Computed values

Formula	Space group	Functional	Result
MnMg3O4	Pm-3m, #221	r²SCAN+U	highest magnetic moment on any atom 4.15 μ_B; magnetisation μ0M 0.00 T; energy of the lowest non-ferromagnetic order relative to the ferromagnetic state -79 meV per magnetic atom
Fe3Co4Rh	P4/mbm	r²SCAN	highest magnetic moment on any atom 3.14 μ_B; magnetisation μ0M 2.16 T; modulus of the electron spin polarization P(EF) 58 %; energy of the lowest non-ferromagnetic order relative to the ferromagnetic state 118 meV per magnetic atom
iron dioxide	C2/m, #12	r²SCAN+U+rVV10	highest magnetic moment on any atom 1.93 μ_B; magnetisation μ0M 0.00 T; energy of the lowest non-ferromagnetic order relative to the ferromagnetic state -1.9 meV per magnetic atom
MnCuSBr	Pmn2_1, #31	r²SCAN+U+rVV10	highest magnetic moment on any atom 4.25 μ_B; magnetisation μ0M 0.00 T; energy of the lowest non-ferromagnetic order relative to the ferromagnetic state -64 meV per magnetic atom
TaFeY4O10	Pmc2_1, #26	r²SCAN+U	highest magnetic moment on any atom 3.48 μ_B; magnetisation μ0M 0.00 T; modulus of the electron spin polarization P(EF) 0.00 %; energy of the lowest non-ferromagnetic order relative to the ferromagnetic state -97 meV per magnetic atom
TiZrCu2O6	C2/c, #15	r²SCAN	highest magnetic moment on any atom 0.66 μ_B; magnetisation μ0M 0.00 T; energy of the lowest non-ferromagnetic order relative to the ferromagnetic state -7.7 meV per magnetic atom
Re2Hf2SrBa3O12	Pn-3m, #224	r²SCAN	highest magnetic moment on any atom 1.35 μ_B; magnetisation μ0M 0.00 T; energy of the lowest non-ferromagnetic order relative to the ferromagnetic state -109 meV per magnetic atom
Al3NiTi2	P6_3/mmc, #194	r²SCAN	highest magnetic moment on any atom 0.91 μ_B; magnetisation μ0M 0.33 T; modulus of the electron spin polarization P(EF) 31 %; energy of the lowest non-ferromagnetic order relative to the ferromagnetic state 23.6 meV per magnetic atom